CoFe$_2$Ni$_4$Pd (space group C2/m); DFT (PBE); shortest distance from Pd to its first shell of neighbours 2.534 Å; longest distance from Pd to its first shell of neighbours 2.566 Å
Pt2Pd2GeSi3 (space group Pm); DFT (r2SCAN); shortest distance from Pd to its first shell of neighbours 2.431 Å; longest distance from Pd to its first shell of neighbours 2.986 Å
PdP2 (space group C2/c); DFT (PBEsol); shortest distance from Pd to its first shell of neighbours 2.328 Å; longest distance from Pd to its first shell of neighbours 2.329 Å
Pd3Ni5 (space group Pm); DFT (PBEsol); shortest distance from Pd to its first shell of neighbours 2.537 Å; longest distance from Pd to its first shell of neighbours 2.783 Å
Co$_6$Pd (space group C2/m); DFT (PBEsol); shortest distance from Pd to its first shell of neighbours 2.515 Å; longest distance from Pd to its first shell of neighbours 2.549 Å
Ag$_7$Cu$_3$Pd$_2$Sn$_4$ (space group Pm); DFT (PBEsol); shortest distance from Pd to its first shell of neighbours 2.733 Å; longest distance from Pd to its first shell of neighbours 3.140 Å
ZrTi2PdSi4 (space group Pm); DFT (PBEsol); shortest distance from Pd to its first shell of neighbours 2.450 Å; longest distance from Pd to its first shell of neighbours 2.784 Å
GePd$_2$Si (space group P2$_1$/m); DFT (PBE); shortest distance from Pd to its first shell of neighbours 2.447 Å; longest distance from Pd to its first shell of neighbours 3.120 Å
IrPd$_3$Si$_4$ (space group Pm); DFT (PBE); shortest distance from Pd to its first shell of neighbours 2.423 Å; longest distance from Pd to its first shell of neighbours 2.953 Å
IrPt2PdSi4 (space group Pm); DFT (r2SCAN); shortest distance from Pd to its first shell of neighbours 2.413 Å; longest distance from Pd to its first shell of neighbours 2.936 Å
Ge$_2$Pd$_5$Si$_3$ (space group C2/m); DFT (PBEsol); shortest distance from Pd to its first shell of neighbours 2.359 Å; longest distance from Pd to its first shell of neighbours 2.938 Å
PdPtSe$_2$Te$_2$ (space group Pm); DFT (PBEsol); shortest distance from Pd to its first shell of neighbours 2.568 Å; longest distance from Pd to its first shell of neighbours 2.673 Å